Calculated properties

Compound	Symmetry	Theory	Remark	Highest phonon wavenumber at q = 0 (without LO–TO splitting) [cm⁻¹]
Li$_{2}$HfBr$_{6}$	No. 162	rVV10	without LO-TO splitting	262
Sr$_{2}$PtSe	No. 166	DFT-PBEsol	without LO-TO splitting	164